DFT results

- o-HfO₂ (#29), nearest-neighbor La_Hf–Mg_Hf pair, charge 0, spin 1/2, about C1 symmetry, nucleus: O with 3 Hf at 2.05 to 2.24 Å, 2.48 Å from the atom with the most spin: DD-PBE0 on HSE06 geometries (remark: the electron may be partly the host's own) ¹⁷O isotropic hyperfine coupling constant -22.6 MHz, A_dip(¹⁷O) (A∥ = A_iso + 2A_dip) -20.8 MHz, oxygen-17 quadrupole coupling constant (QCC) 2.18 MHz, spin density integrated over the atom's Voronoi cell 0.122 electrons